Calculated properties

CaZnTeSe in R3m, rhombohedral; r2SCAN+rVV10; net magnetic moment 0.0 μB per atom